| Formula | Symmetry | Case | Functional | Result |
|---|---|---|---|---|
| Cd2HgSSe2 | Cmc21 | - | PBEsol | lowest optical phonon at the zone centre (negative if imaginary) 27.76 cm⁻¹ |
| Mg2AuIn | P4/mmm | Ge_In, 1 in every 8 substituted | r2SCAN+SOC | density of states within about 0.4 eV of the Fermi level 0.303 states/eV per atom |
| Hf3Ge | P1 | Ga_Ge, 1 in every 8 substituted | r2SCAN | density of states within about 0.4 eV of the Fermi level 0.820 states/eV per atom |
| ScSb3Se4S2 | Pm | - | PET-OMat-S+D3(BJ) (machine-learned potential) | volume 25.1 Å³/atom |